| Crystal | Symmetry | Theory | Result |
|---|---|---|---|
| C2H8I3N | #56 | r²SCAN+rVV10 | 5p orbital population per I atom (occupied states) 5.2; DOS-weighted average of E − E_VBM over occupied I 5p states -1.24 eV |
| Ag2MnHCl6 | Pnnm | r²SCAN+U | 4d orbital population per Ag atom (occupied states) 9.9; DOS-weighted average of E − E_VBM over occupied Ag 4d states -1.97 eV; 3d orbital population per Mn atom (occupied states) 5.1; DOS-weighted average of E − E_VBM over occupied Mn 3d states -4.31 eV; 1s orbital population per H atom (occupied states) 0.5; DOS-weighted average of E − E_VBM over occupied H 1s states -6.39 eV |
| Cs2H2TeSe | #6 | r²SCAN+rVV10 | cell volume per atom 35 Å^3/atom |
| RhAg2NaCl8 | #2 | r²SCAN+rVV10 | 4d orbital population per Ag atom (occupied states) 9.6; DOS-weighted average of E − E_VBM over occupied Ag 4d states -3.19 eV; 4d orbital population per Rh atom (occupied states) 7.6; DOS-weighted average of E − E_VBM over occupied Rh 4d states -2.37 eV; 3p orbital population per Cl atom (occupied states) 5.4; DOS-weighted average of E − E_VBM over occupied Cl 3p states -2.66 eV |
| Cu3PtCa3 | #12 | r2SCAN | average QTAIM charge of Ca 1.35 e; average QTAIM charge of Pt -1.47 e; average QTAIM charge of Cu -0.85 e |
| ZnCuRh2 | #8 | r2SCAN | mean Rh Bader volume 15.2 Å³; mean Cu Bader volume 11.2 Å³; mean Zn Bader volume 10.9 Å³ |
| Mg8Zn2Ga3 | Cmmm | r2SCAN | CIELAB lightness 87; CIELAB red-green coordinate a* 4; CIELAB b* -1; metric chroma C*_ab 4 |
| Ce2BaO4 | #62 | r²SCAN+U | net magnetization 0.19 T |
| HoO2H2Cl | #11 | r²SCAN+rVV10 | 3p orbital population per Cl atom (occupied states) 5.5; DOS-weighted average of E − E_VBM over occupied Cl 3p states -1.47 eV |
| Ag2Y3KSe6 | #12 | r²SCAN+rVV10 shifted to the HSE06 gap | n(0) 2.55; high-frequency dielectric constant ε_∞ 6.49; refractive index at 589 nm 2.75; long-wavelength birefringence 0.106; Δn(589 nm) 0.146; direct absorption onset at α = 1 μm⁻¹ 3.00 eV |
| K3Na2TlCl6 | C2/m | r2SCAN | r2SCAN band gap without spin-orbit coupling 4.44 eV |
| Fe8NbMg3 | #160 | r2SCAN | C11 206 GPa; C12 74.5 GPa; C13 60.4 GPa; C33 206 GPa; C44 66.9 GPa; C14 -8.5 GPa |